First-principles data

In<sub>4</sub>Te<sub>2</sub>SeS (R3m)
functional: r2SCAN+D3(BJ)
a: 4.145 Å
c lattice constant: 51.13 Å

4H-ZnS (P63mc)
functional: revPBE0
computed maximum bandgap in the neighbourhood of the Fermi energy: 4.056 eV
computed HOMO-LUMO gap: 4.056 eV
expt.: band gap = 3.85 eV (4H)